PBEsol ΔSCF on r²SCAN+rVV10 geometries gives a surface Zn atom (bonded to 3 O, and to N of the adsorbate; 1.2 Å below the adsorbate-free surface's top heavy atom) beside intact adsorbed SiMe3(NMe2) on hydroxylated wurtzite ZnO(0001) (5.6 bridging OH/nm²) (0.92 nm⁻² coverage) (remark: its lab check passed, but had no case like this; the slab has an unscreened polarization field; the slab's own field lowers the top's lines by roughly 0.2 eV against the substrate's; its calibration, in a metal, may not carry over; a bond of the surface opens) a Zn 2p3/2 binding energy (referenced to the vacuum level of the adsorbate-free surface, calibrated to one measured line) of 1024.71 eV.